| Compound | Case | Functional | Length of the shortest adsorbate-to-surface N-Cu bond [Å] |
|---|---|---|---|
| SiMe3(NMe2) adsorbed on bare Cu(100) | coverage 0.99 per nm², intact | rev-vdW-DF2 | 2.34 |